DFT results

| Formula | Space group | Theory | Calculated band gap E_g [eV] |
|---|---|---|---|
| CdZnNbVO₇ | #1 | PBE0 | 5.13 |